First-principles data

Formula; Case; Theory; Remark; Result
interstitial H in amorphous In-Zn oxide (In:Zn = 1:1); mean over 8 sites with 1 In + 1 Zn around the site, Fermi level at the conduction band minimum, against ½H2; HSE06; "a learned potential made the glass; not checked against measurements; some of its traps are shallow in r2SCAN, and may ionise in a larger cell"; formation energy (charge -1, counting only the hydride at -1) 1.30 eV
InGaZnO₄ (amorphous); "O atom (bonded to 3 In and 1 Ga; 3.58 Å from the defect) at an O vacancy holding one H (charge -1; as H on metal; the missing O was bonded to 3 In and 1 Ga; nearest metals In at 2.1 Å, In at 2.3 Å, Ga at 2.4 Å, In at 2.6 Å and Ga at 3.7 Å)"; r2SCAN; "such values missed their lab check; a learned potential made the glass; metals trap two of the electrons, and in HSE06 such forms are almost never as stable as charge +1"; "quadrupole coupling C_Q of ¹⁷O -1.98 MHz; field-gradient asymmetry η 0.65"
c-BP; Co_{B} defect, charge +1, 1 unpaired electron, no free-carrier scattering; PBEsol (partly with r2SCAN force constants) + T-matrix and Boltzmann transport; "the same calculation in r2SCAN missed its lab check on dopants that give free carriers; leaves out scattering by the defect's spin or reorientation; rough, as its spin state depends on the k-points"; "threshold defect concentration (lowering the lattice thermal conductivity at 300 K by 10%) 6.3e+17 cm⁻³; threshold defect concentration (lowering the lattice thermal conductivity at 300 K by 50%) 1.2e+19 cm⁻³"
amorphous mixed oxide of indium, gallium and zinc in the atomic proportions 10:1:1; "O atom (bonded to 3 In and 1 Zn; 3.89 Å from the defect) at an O vacancy holding two H (charge +2; as one H on metal and a hydroxyl; the missing O was bonded to 3 In and 1 Zn; nearest metals In at 1.9 Å, In at 2.3 Å, Zn at 2.6 Å, In at 2.8 Å and In at 3.4 Å)"; r2SCAN; "such values missed their lab check; a learned potential made the glass"; "quadrupole coupling C_Q of ¹⁷O -1.19 MHz; field-gradient asymmetry η 0.83"